Simulation summary

- OsZrSi (space group Pnma): r²SCAN net magnetization 0.00 μB per atom
- C15 V2Zr: PBE net magnetization 0.00 μB per atom
- rhombohedral TiBaO3: PBE net magnetization 0.00 μB per atom
- ZnCu2SrO4 (space group P4/mmm): r²SCAN net magnetization 0.00 μB per atom
- SnHgCu2Te4 (space group I-4): r²SCAN net magnetization 0.00 μB per atom
- TlKO2 (space group R-3m): rev-vdW-DF2 net magnetization 0.00 μB per atom
- HgNa2O2 (space group I4/mmm): r2SCAN+rVV10 net magnetization 0.00 μB per atom
- MnIr4Zn2Sn (space group P4/mmm): r²SCAN net magnetization 0.00 μB per atom